Q: What does DFT-r2SCAN give for phosphorus incorporated on the sulfur sublattice (PS) in triclinic CuKMgS2 [P-1, triclinic] (1 in 12)?
A: The total magnetic moment per cell is 1 μB and the highest spin magnetic moment among all atomic sites is 0.247 μB.

Task: estimate the DFT-HSE06 result for Ru substituting for Zn in Zn2SiO4 [I-42d] (1 in 16) (remark: doubtful: a missing or small moment may come from starting with too little spin, or none).
Answer: total magnetic moment per cell 2 μB

Q: What does DFT-r2SCAN give for a neutral chlorine-on-sulfur antisite (ClS) in cubic Cl6K2S [Fm-3m, cubic] (36-atom cell)?
A: The total magnetic moment per cell is 0.999 μB and the highest spin magnetic moment among all atomic sites is 0.301 μB.

Q: What does DFT-r2SCAN give for a neutral indium vacancy (VIn) (site 2 of 2) in monoclinic In2N8Sc3Y3 [P2/m, monoclinic] (32-atom cell)?
A: The total magnetic moment per cell is 2.996 μB and the highest spin magnetic moment among all atomic sites is 0.382 μB.

Task: estimate the GAM result for N substituting for O (site 3 of 4) in BaGa4O7 [C2/c] (1 in 14).
Answer: total magnetic moment per cell 0.999 μB and highest spin magnetic moment among all atomic sites 0.617 μB

Q: What does DFT-r2SCAN give for rubidium incorporated on the barium sublattice (RbBa) (4-fold site) in monoclinic Ba2LiN4Re [P2_1/m, monoclinic] (1 in 8)?
A: The total magnetic moment per cell is 1 μB and the highest spin magnetic moment among all atomic sites is 0.159 μB.

Q: What does DFT-r2SCAN give for S substituting for O (site 4 of 6) in RbMnO2 [P-1] (1 in 12) (remark: not the ground state)?
A: The total magnetic moment per cell is 24 μB and the highest spin magnetic moment among all atomic sites is 3.381 μB.

Q: What does mBJ give for a neutral hydrogen vacancy (VH) in orthorhombic H2ILiSe [Pmma, orthorhombic] (40-atom cell)?
A: The total magnetic moment per cell is 1 μB and the highest spin magnetic moment among all atomic sites is 0.458 μB.

Q: What does DFT (LDA) give for selenium incorporated on the chlorine sublattice (SeCl) (site 2 of 3) in triclinic Cl3MoS [P-1, triclinic] (1 in 24)?
A: The total magnetic moment per cell is 7 μB and the highest spin magnetic moment among all atomic sites is 0.914 μB.

Q: What does DFT-PBEsol give for silver incorporated on the silicon sublattice (AgSi) in β-yttrium disilicate [C2/m, monoclinic] (1 in 6)?
A: The total magnetic moment per cell is 1 μB and the highest spin magnetic moment among all atomic sites is 0.227 μB.

Task: estimate the revTPSS result for a neutral aluminum vacancy (VAl) (site 4 of 5) in monoclinic Al5As5InSb [Cm, monoclinic] (36-atom cell) (remark: doubtful).
Answer: total magnetic moment per cell 0.250 μB and highest spin magnetic moment among all atomic sites 0.047 μB

Q: What does DFT-r2SCAN give for scandium incorporated on the tungsten sublattice (ScW) in orthorhombic Ba2O5W [Pnma, orthorhombic] (1 in 4)?
A: The total magnetic moment per cell is 3 μB and the highest spin magnetic moment among all atomic sites is 0.861 μB.